DFT results

r2SCAN meta-GGA predicts that BaTb2ZnO5 in Pnma has a vibrational free energy at 50 K of 50 meV atom⁻¹, a vibrational free energy at 100 K of 48 meV atom⁻¹, a vibrational free energy at 200 K of 35 meV atom⁻¹, a vibrational free energy at 298 K of 14 meV atom⁻¹, a vibrational free energy at 600 K of -92 meV atom⁻¹ and a vibrational free energy at 1000 K of -289 meV atom⁻¹.
r2SCAN meta-GGA gives NbCuGa2 in P4/mmm a vibrational free energy at 50 K of 31 meV atom⁻¹, a vibrational free energy at 100 K of 27 meV atom⁻¹, a vibrational free energy at 200 K of 9 meV atom⁻¹, a vibrational free energy at 298 K of -19 meV atom⁻¹, a vibrational free energy at 600 K of -151 meV atom⁻¹ and a vibrational free energy at 1000 K of -385 meV atom⁻¹.